Calculated properties

crystal & theory & remark & molar reaction enthalpy Δ$_r$H at T = 298 K [kJ mol⁻¹] \\
\hline
Rh(CH$_2$CHCH$_2$)$_3$ + Al(C$_2$H$_5$)$_3$ → Rh(CH$_2$CHCH$_2$)$_2$(C$_2$H$_5$) + Al(CH$_2$CHCH$_2$)(C$_2$H$_5$)$_2$ (gas-phase ligand exchange) & PW6B95-D3(BJ)//ωB97X-D3(BJ) & not checked against measurements & 34.9 \\